Simulation summary

| Crystal | Space group | Method | Shear modulus [GPa] | E-modulus [GPa] |
|---|---|---|---|---|
| palladium ditelluride | Fd-3m | r²SCAN | 10 | 26 |